Calculated properties

formula, symmetry, case, theory, remark, EA [eV], experiment
Zn₂Cd₃Se₂Te₃, "Imm2, #44", "(100) slab, 4.3 Å thick film", HSE06, -, 3.25, -
CaKAs, "P4/nmm, #129", "(100) slab, 5.1 Å thick film", HSE03, -, 1.68, -
Zn₃HgS₃Se, "R3m, #160", "(112̄0) slab, 7.8 Å thick film", HISS, -, 3.77, -
potassium cuprate(III), -, "(100)-cut slab, ~9 Å thick, outermost K replaced by Cs", HSE06, -, 1.90, -
lithium metazirconate, "Cmmm, #65", "(100) slab, 6.3 Å thick film", HSE06, -, 1.99, -
AlInCu₂Te₄, "I4̄2m, #121", "(100) slab, 6.1 Å thick film", HSE06, -, 3.52, -
AgGaSTe, Cc, "(010) surface, 8.4 Å film", LDA, -, 4.25, -
Bi₂Sb₂Se₃Te₃, "P2/m, #10", "two-dimensional structure, 1L", r²SCAN+D3(BJ), -, 4.83, -
CsAgBr2, -, "(100) film, about 10 Å thick, with Cu for the outermost Ag", PBEsol+D3(BJ), -, 2.61, -
Li2O, Fm-3m, "(110) surface, 8.1 Å film", PBEsol, -, 1.44, -
Bi₃Sb₃S₄Te₅, "P1, #1", "two-dimensional structure, 1L", rVV10, doubtful, 4.58, -
Zn₂RbCsP₂, "P3̄m1, #164", "(112̄0) slab, 8.1 Å thick film", HLE16, -, 1.87, -
K2LiInAs2, Cmce, "(010) surface, 7.8 Å film", PBEsol, -, 1.40, -
CdS, P42/mnm, "(101) surface, 10.7 Å film", optB88-vdW, -, 4.50, CdS (P63mc): electron affinity = 4.5 eV (approximate value)
FrLiPo, P4/nmm, "(100) surface, 10.3 Å film", r2SCAN, -, 2.00, -
Pt₃Ti₃Ge₂Si, "Imm2, #44", "(100) slab, 8.3 Å thick film", WC, -, 3.92, -
RbSbO2, C2/c, "(001) surface, 4.7 Å film", HSE12s+SOC, -, 1.52, -
ScTeI, -, sheet, LDA, -, 4.69, -
SnPb₃Se₃Te, "P4mm, #99", "(110) slab, 15.7 Å thick film", PBEsol, -, 4.02, -
SnGeS₂Se₂, "P2₁/m, #11", "two-dimensional structure, 4-layer-thick film", rev-vdW-DF2, -, 5.54, -
ZnBeS₂, -, "(010)-cut slab, ~12 Å thick ({10-10} of the parent hexagonal lattice), outermost S replaced by Te", WC, -, 3.04, -
Ag₃BrI₂, "Imm2, #44", "(010) slab, 13.5 Å thick film", r²SCAN+D4, -, 4.25, -
Zn₅SSe₂Te₂, "I4̄m2, #119", "(100) slab, 6.1 Å thick film", r2SCAN, -, 3.51, -
InAl2P2Sb, P3m1, "(11-20) surface, 4.1 Å film", HSE06, -, 3.47, -